With HISS, we obtain for a Se-on-O substitution in m-HfO2 (3-fold Hf-coordinated O site, mean distance 2.08 Å, total magnetic moment 1 μB for q = +1 and 0 μB for q = 0) (remark: it has rearranged away from the named sites; one charge is never the lowest (negative U); such values missed their lab check) a structural relaxation energy of the q = +1 state from the atomic positions of the q = 0 state of 1.10 eV, a mean number of phonons emitted (Huang–Rhys factor) on relaxing in charge state +1 from the charge 0 geometry of 34, an effective phonon energy ħΩ in charge state +1, along the +1/0 configuration coordinate of 26 meV, a structural relaxation energy of the q = 0 state from the atomic positions of the q = +1 state of 1.36 eV, a mean number of phonons emitted (Huang–Rhys factor) on relaxing in charge state 0 from the charge +1 geometry of 40 and an effective phonon energy ħΩ in charge state 0, along the +1/0 configuration coordinate of 29 meV. With DFT (r2SCAN), we obtain for an O atom (bonded to 1 In, 1 Ga and 1 Zn; 3.24 Å from the defect) at interstitial H (charge +1; as a hydroxyl; nearest metals In at 2.3 Å, Zn at 2.4 Å, Zn at 2.4 Å, Ga at 2.7 Å and In at 2.8 Å) in non-crystalline InGaZnO4 formed by cooling at 3 kelvin per picosecond (remark: such values missed their lab check; a learned potential made the glass; includes a lasting rearrangement of the glass) a ¹⁷O NMR quadrupolar coupling parameter C_Q of 5.67 MHz and a quadrupolar asymmetry parameter ηQ of 0.61.